DFT results

scalar-relativistic CCSD(T) predicts that an isolated pair of neutral Cr and La atoms (lowest electronic state found, spin-unrestricted) (remark: unlike r2SCAN's) has a N↑ − N↓ at 0.4 Å separation of 3.

scalar-relativistic r2SCAN gives an isolated pair of neutral Xe and Bi atoms (lowest electronic state found, spin-unrestricted) (remark: spin-contaminated, so the true ground state's may differ) a N↑ − N↓ at 0.8 Å separation of 1 and a N↑ − N↓ at 0.9 Å separation of 1.

scalar-relativistic r2SCAN gives a two-atom system of uncharged Rh and Ba in free space (most stable electronic state found within the spin-unrestricted approach) a N↑ − N↓ at 0.8 Å separation of 3, a N↑ − N↓ at 0.9 Å separation of 1, a N↑ − N↓ at 1 Å separation of 1, a N↑ − N↓ at 1.1 Å separation of 1, a N↑ − N↓ at 1.2 Å separation of 1 and a N↑ − N↓ at 1.3 Å separation of 1.

scalar-relativistic r2SCAN predicts that a two-atom system of uncharged Zn and Re in free space (most stable electronic state found within the spin-unrestricted approach) has a N↑ − N↓ at 2.4 Å separation of 5 and a N↑ − N↓ at 2.6 Å separation of 5.

scalar-relativistic r2SCAN predicts that a two-atom system of uncharged K and Ir in free space (most stable electronic state found within the spin-unrestricted approach) has a N↑ − N↓ at 0.3 Å separation of 0.00, a N↑ − N↓ at 0.35 Å separation of 0.00, a N↑ − N↓ at 0.4 Å separation of 0.00, a N↑ − N↓ at 0.45 Å separation of 0.00, a N↑ − N↓ at 0.5 Å separation of 0.00 and a N↑ − N↓ at 0.6 Å separation of 0.00.

scalar-relativistic r2SCAN predicts that an isolated pair of neutral Cu and Pd atoms (lowest electronic state found, spin-unrestricted) has a N↑ − N↓ at 0.3 Å separation of 1, a N↑ − N↓ at 0.35 Å separation of 1, a N↑ − N↓ at 0.4 Å separation of 3, a N↑ − N↓ at 0.45 Å separation of 1, a N↑ − N↓ at 0.5 Å separation of 1 and a N↑ − N↓ at 0.6 Å separation of 1.

scalar-relativistic r2SCAN predicts that an isolated pair of neutral N and Y atoms (lowest electronic state found, spin-unrestricted) has a N↑ − N↓ at 0.45 Å separation of 2, a N↑ − N↓ at 0.5 Å separation of 2, a N↑ − N↓ at 0.6 Å separation of 2, a N↑ − N↓ at 0.7 Å separation of 2, a N↑ − N↓ at 0.8 Å separation of 2 and a N↑ − N↓ at 0.9 Å separation of 0.00.

scalar-relativistic r2SCAN gives a two-atom system of uncharged C and Mo in free space (most stable electronic state found within the spin-unrestricted approach) (remark: spin-contaminated, so the true ground state's may differ) a N↑ − N↓ at 0.9 Å separation of 2 and a N↑ − N↓ at 1.5 Å separation of 2.

scalar-relativistic MP2 predicts that an isolated pair of neutral P and Nb atoms (lowest electronic state found, spin-unrestricted) (remark: unlike r2SCAN's) has a N↑ − N↓ at 0.25 Å separation of 0.00, a N↑ − N↓ at 0.3 Å separation of 0.00, a N↑ − N↓ at 0.35 Å separation of 0.00, a N↑ − N↓ at 0.4 Å separation of 0.00, a N↑ − N↓ at 1 Å separation of 0.00 and a N↑ − N↓ at 1.3 Å separation of 2.

scalar-relativistic r2SCAN gives a two-atom system of uncharged S and Nb in free space (most stable electronic state found within the spin-unrestricted approach) a N↑ − N↓ at 0.5 Å separation of 1, a N↑ − N↓ at 0.6 Å separation of 1, a N↑ − N↓ at 0.7 Å separation of 1, a N↑ − N↓ at 0.8 Å separation of 1, a N↑ − N↓ at 0.9 Å separation of 1 and a N↑ − N↓ at 1 Å separation of 1.

scalar-relativistic CCSD(T) gives an isolated pair of neutral Ti and I atoms (lowest electronic state found, spin-unrestricted) (remark: unlike r2SCAN's) a N↑ − N↓ at 1 Å separation of 1, a N↑ − N↓ at 1.3 Å separation of 3, a N↑ − N↓ at 1.5 Å separation of 1 and a N↑ − N↓ at 2.2 Å separation of 1.

scalar-relativistic MP2 predicts that an isolated pair of neutral Nb and Rh atoms (lowest electronic state found, spin-unrestricted) (remark: less sure, as one determinant describes the pair poorly; unlike r2SCAN's) has a N↑ − N↓ at 2 Å separation of 0.00.

scalar-relativistic MP2 predicts that a two-atom system of uncharged Mg and Ni in free space (most stable electronic state found within the spin-unrestricted approach) (remark: less sure, as one determinant describes the pair poorly; unlike r2SCAN's) has a N↑ − N↓ at 1.2 Å separation of 2.

scalar-relativistic Hartree-Fock gives a two-atom system of uncharged Al and Cs in free space (most stable electronic state found within the spin-unrestricted approach) (remark: unlike r2SCAN's) a N↑ − N↓ at 0.45 Å separation of 4.

scalar-relativistic r2SCAN predicts that a two-atom system of uncharged S and Zr in free space (most stable electronic state found within the spin-unrestricted approach) (remark: spin-contaminated, so the true ground state's may differ) has a N↑ − N↓ at 1.1 Å separation of 0.00 and a N↑ − N↓ at 1.2 Å separation of 0.00.

scalar-relativistic ωB97M-V gives a two-atom system of uncharged He and Os in free space (most stable electronic state found within the spin-unrestricted approach) (remark: unlike r2SCAN's) a N↑ − N↓ at 0.35 Å separation of 2, a N↑ − N↓ at 0.4 Å separation of 2, a N↑ − N↓ at 0.45 Å separation of 2, a N↑ − N↓ at 0.5 Å separation of 2, a N↑ − N↓ at 0.6 Å separation of 2 and a N↑ − N↓ at 0.7 Å separation of 2.

scalar-relativistic r2SCAN gives a two-atom system of uncharged Se and Cs in free space (most stable electronic state found within the spin-unrestricted approach) a N↑ − N↓ at 0.3 Å separation of 1, a N↑ − N↓ at 0.35 Å separation of 1, a N↑ − N↓ at 0.4 Å separation of 1, a N↑ − N↓ at 0.45 Å separation of 1, a N↑ − N↓ at 0.5 Å separation of 3 and a N↑ − N↓ at 0.6 Å separation of 5.

scalar-relativistic LDA gives a free pair of neutral yttrium atoms (most stable electronic state found within the spin-unrestricted approach) (remark: unlike r2SCAN's) a N↑ − N↓ at 1.8 Å separation of 0.00 and a N↑ − N↓ at 2.4 Å separation of 0.00.

scalar-relativistic Hartree-Fock predicts that a two-atom system of uncharged Se and Te in free space (most stable electronic state found within the spin-unrestricted approach) (remark: unlike r2SCAN's) has a N↑ − N↓ at 0.35 Å separation of 2, a N↑ − N↓ at 0.4 Å separation of 2 and a N↑ − N↓ at 0.6 Å separation of 2.

scalar-relativistic LDA predicts that an isolated pair of neutral Tl and Bi atoms (lowest electronic state found, spin-unrestricted) (remark: unlike r2SCAN's) has a N↑ − N↓ at 0.45 Å separation of 2 and a N↑ − N↓ at 2.2 Å separation of 0.00.

scalar-relativistic Hartree-Fock gives a two-atom system of uncharged Cr and Bi in free space (most stable electronic state found within the spin-unrestricted approach) (remark: unlike r2SCAN's) a N↑ − N↓ at 1.1 Å separation of 3 and a N↑ − N↓ at 1.2 Å separation of 5.

scalar-relativistic PBE0 predicts that a two-atom system of uncharged He and Zn in free space (most stable electronic state found within the spin-unrestricted approach) (remark: unlike r2SCAN's) has a N↑ − N↓ at 0.5 Å separation of 0.00.

scalar-relativistic Hartree-Fock gives an isolated pair of neutral Ga and Ge atoms (lowest electronic state found, spin-unrestricted) (remark: unlike r2SCAN's) a N↑ − N↓ at 1.8 Å separation of 3.

scalar-relativistic r2SCAN gives a two-atom system of uncharged V and Cd in free space (most stable electronic state found within the spin-unrestricted approach) a N↑ − N↓ at 0.7 Å separation of 3, a N↑ − N↓ at 0.8 Å separation of 3, a N↑ − N↓ at 0.9 Å separation of 3, a N↑ − N↓ at 1 Å separation of 3, a N↑ − N↓ at 1.1 Å separation of 3 and a N↑ − N↓ at 1.2 Å separation of 3.

scalar-relativistic CCSD(T) gives a two-atom system of uncharged O and Ar in free space (most stable electronic state found within the spin-unrestricted approach) (remark: unlike r2SCAN's) a N↑ − N↓ at 0.15 Å separation of 0.00, a N↑ − N↓ at 0.2 Å separation of 0.00, a N↑ − N↓ at 0.25 Å separation of 0.00, a N↑ − N↓ at 0.3 Å separation of 0.00 and a N↑ − N↓ at 0.35 Å separation of 0.00.

scalar-relativistic r2SCAN gives a two-atom system of uncharged H and Ar in free space (most stable electronic state found within the spin-unrestricted approach) a N↑ − N↓ at 0.05 Å separation of 1, a N↑ − N↓ at 0.07 Å separation of 1, a N↑ − N↓ at 0.1 Å separation of 1, a N↑ − N↓ at 0.125 Å separation of 1, a N↑ − N↓ at 0.15 Å separation of 1 and a N↑ − N↓ at 0.2 Å separation of 1.

scalar-relativistic MP2 predicts that a two-atom system of uncharged Cd and Os in free space (most stable electronic state found within the spin-unrestricted approach) (remark: unlike r2SCAN's) has a N↑ − N↓ at 0.9 Å separation of 0.00, a N↑ − N↓ at 1.3 Å separation of 0.00 and a N↑ − N↓ at 1.6 Å separation of 0.00.

scalar-relativistic r2SCAN predicts that a two-atom system of uncharged Ca and Cu in free space (most stable electronic state found within the spin-unrestricted approach) has a N↑ − N↓ at 1.8 Å separation of 1, a N↑ − N↓ at 2 Å separation of 1 and a N↑ − N↓ at 2.2 Å separation of 1.

scalar-relativistic Hartree-Fock predicts that a two-atom system of uncharged C and Ne in free space (most stable electronic state found within the spin-unrestricted approach) (remark: unlike r2SCAN's) has a N↑ − N↓ at 0.3 Å separation of 4.

scalar-relativistic Hartree-Fock predicts that a two-atom system of uncharged Si and Re in free space (most stable electronic state found within the spin-unrestricted approach) (remark: unlike r2SCAN's) has a N↑ − N↓ at 1.2 Å separation of 3.

scalar-relativistic r2SCAN gives an isolated pair of neutral Kr and Sr atoms (lowest electronic state found, spin-unrestricted) a N↑ − N↓ at 0.3 Å separation of 2, a N↑ − N↓ at 0.35 Å separation of 2, a N↑ − N↓ at 0.4 Å separation of 2, a N↑ − N↓ at 0.45 Å separation of 2, a N↑ − N↓ at 0.5 Å separation of 0.00 and a N↑ − N↓ at 0.6 Å separation of 0.00.

scalar-relativistic LDA gives a two-atom system of uncharged Tc and La in free space (most stable electronic state found within the spin-unrestricted approach) (remark: unlike r2SCAN's) a N↑ − N↓ at 0.6 Å separation of 4 and a N↑ − N↓ at 0.7 Å separation of 2.